[PBEsol on HSE06 geometries] wurtzite GaN, Sc incorporated on the Ga sublattice paired with a native N interstitial, charge +2, spin 1/2, about Cs symmetry, nucleus: N with 1 N at 1.18 Å, 1 Ga at 2.04 Å and 1 Sc at 2.37 Å, part of the defect and with the most spin, mean of 2 alike: isotropic part of the nitrogen-14 hyperfine tensor = 8.16 MHz, ¹⁴N dipolar HFCC A_dip (A∥ = A_iso + 2A_dip) = 18.3 MHz, quadrupolar coupling constant CQ for nitrogen-14 = 4.22 MHz, N↑ − N↓ in the atom's Voronoi cell = 0.341 electrons
[HSE] wurtzite AlN [P6_3mc], Ca incorporated on the Al sublattice paired with Li incorporated on the Al sublattice, charge -2, spin 1/2, about Cs symmetry, nucleus: N with 2 Al at 1.83 Å, 1 Li at 2.07 Å and 1 Ca at 2.16 Å, with the most spin: isotropic part of the nitrogen-14 hyperfine tensor = 23.4 MHz, ¹⁴N dipolar HFCC A_dip (A∥ = A_iso + 2A_dip) = 36.4 MHz, quadrupolar coupling constant CQ for nitrogen-14 = 5.92 MHz, quadrupole asymmetry parameter = 0.26, N↑ − N↓ in the atom's Voronoi cell = 0.787 electrons, s-orbital spin population in the atom's PAW sphere = 0.018 electrons
[r²SCAN on HSE06 geometries] cubic BN, Be incorporated on the B sublattice paired with Mg incorporated on the B sublattice, charge -1, spin 1/2, about Cs symmetry, nucleus: N with 3 B at 1.50 to 1.52 Å and 1 Mg at 1.85 Å, 2.96 Å from the atom with the most spin (remark: in a test radical the isotropic part was over 25% off the all-electron value): isotropic part of the nitrogen-14 hyperfine tensor = 2.44 MHz, ¹⁴N dipolar HFCC A_dip (A∥ = A_iso + 2A_dip) = 2.43 MHz
[r²SCAN on HSE06 geometries] beta-Si3N4, C incorporated on the N sublattice paired with a Si antisite on the N site, charge +1, spin 1/2, on the N site with 3 Si at a mean 1.73 Å and the N site with 3 Si at a mean 1.73 Å, about C1 symmetry, nucleus: N with 3 Si at 1.70 to 1.76 Å, 2.81 Å from the atom with the most spin (remark: this charge is never the stable one; in a test radical the isotropic part was over 25% off the all-electron value): isotropic part of the nitrogen-14 hyperfine tensor = 15.3 MHz, ¹⁴N dipolar HFCC A_dip (A∥ = A_iso + 2A_dip) = 5.86 MHz
[HSE] HfO2 [Pca21], Al on Hf's site next to N on O's site, charge -1, spin 1/2, on the O site with 3 Hf at a mean 2.10 Å, about C1 symmetry, nucleus: N with 1 Al at 1.97 Å and 2 Hf at 2.22 to 2.23 Å, part of the defect and with the most spin (remark: the electron may be partly the host's own): isotropic part of the nitrogen-14 hyperfine tensor = 22.6 MHz, ¹⁴N dipolar HFCC A_dip (A∥ = A_iso + 2A_dip) = 37.9 MHz, quadrupolar coupling constant CQ for nitrogen-14 = 5.73 MHz, quadrupole asymmetry parameter = 0.19, N↑ − N↓ in the atom's Voronoi cell = 0.867 electrons, s-orbital spin population in the atom's PAW sphere = 0.019 electrons